First-principles data

* 10H-lead iodide, sheet, 1 ML: rev-vdW-DF2 formation energy -0.87 eV/atom
* ordered Cd0.75Hg0.25Te (Pm-3m): LDA mass per unit volume 8.264 g cm⁻³, ⟨d_NN⟩ 2.975 angstrom, lattice parameter a 5.950 angstrom, average distance from Cd to its 6 nearest neighbors 2.975 angstrom, average distance from Hg to its 6 nearest neighbors 2.975 angstrom
* CdCN2 (C2/m): LDA (remark: doubtful) average electron effective mass 0.69 m_0
* ordered Ge0.2Si0.8 (Cm), neutral germanium vacancy defect (VGe) (site 2 of 2), periodic cell with 30 atoms: AM05 calculated occupied-unoccupied gap 0.000 eV